First-principles data

compound, case, method, remark, "EB(Zr 3d5/2) (adsorbate-free surface E_vac = 0, calibrated to one experimental line) [eV]"
bare monoclinic-phase ZrO2 (-111) substrate, "surface Zr atom (bonded to 6 O, and to N of the adsorbate; 1.3 Å below the adsorbate-free surface's top heavy atom) beside intact adsorbed SiH2(NEt2)2, coverage 0.75 per nm²", HSE06 ΔSCF on r2SCAN+rVV10 geometries, "its lab check passed, but had no case like this; its calibration, in a metal, may not carry over; less sure for a transition metal in a compound", 186.96